DFT results

compound & space group & functional & bulk modulus [GPa] \\
\hline
tetragonal Co$_6$BSnPb & P4$_2$/mmc, no. 131 & SevenNet-l3i5 (machine-learned potential) & 158 \\